Simulation summary

[rev-vdW-DF2] Cr3Si-type AlNb3, substitutional magnesium on the niobium site, 1 in every 24 substituted: density of states N(E) averaged over approximately EF ± 0.4 eV = 1.067 states/eV per atom
[HSE06] NiCo2Ge2 (space group P-6m2), (11-20) surface, 5.8 Å film (remark: not the ground state): magnetic moment per atom = 0.8 μ_B/atom
[r2SCAN+D3(BJ)] orthorhombic SnTe4Zr (space group Cmc2_1): E_form = -0.6 eV atom⁻¹
[r²SCAN] Ir8Cu (space group I4/mmm), (110) surface, 11.4 Å film: surface energy σ = 3.1 J m-2
[HSE06] rhombohedral Mg4SeTe3 (space group R3m), (11-20) surface plane, 6.7 Å thick: ionization potential = 6.2 eV
[HSE06] ZrPd2Cu, (100) film, about 8 Å thick ({110} on the underlying tetragonal axes), with Au for the outermost Cu: computed electronic band gap = 0.0 eV
[SCAN0] CuAu-ordered CuInS2 (space group P-4m2): computed widest gap in the density of states around EF = 1.979 eV, computed gap between the highest occupied and lowest unoccupied levels = 1.979 eV; vs experiment: CuInS2 (I-42d): band gap 1.54 eV (direct)
[r²SCAN] trigonal Au5InSn6 (space group P-3m1), substitutional zinc on the tin site (site 3 of 3), 1 in every 18 substituted: density of states N(E) averaged over approximately EF ± 0.4 eV = 0.376 states/eV per atom
[LDA] orthorhombic AgCs2CuO2 (space group Fmmm): E_mix (ref. CsAgO and CsCuO, both I4/mmm) = -7.882 meV/atom
[r2SCAN+rVV10] rhombohedral F6NiSn (space group R-3): largest single-site spin moment (m_max) = 1.770 μ_B
[PBEsol] L12 Rh3V, substitutional zirconium on the vanadium site, 1 in every 8 substituted: ΔE_sub = -1.1 eV
[r²SCAN] rhombohedral La5S8Y3 (space group R-3m), neutral missing yttrium atom, cell size N_atoms = 32: mean radial shift ⟨Δr⟩ of the defect's first neighbours (negative if inward) = 0.097 Å, maximum change in position of a host atom = 0.105 Å
[HISS] trigonal Be2MgN2 (space group P-3m1): computed minimum direct band gap = 7.679 eV
[PBEsol+U] trigonal LaMnO6Sb (space group P312): largest single-site spin moment (m_max) = 2.694 μ_B
[r2SCAN+SOC] Sc3HfTiN4 (space group C2/m): density of states N(E) averaged over approximately EF ± 0.4 eV = 0.355 states/eV per atom
[BEEF-vdW] Au7AgSn2Sb2 (space group C2/m), Ge substituting for Sn, 1 in 8 (remark: doubtful: it includes the strain energy of another functional's geometry): ΔE_sub = 0.3 eV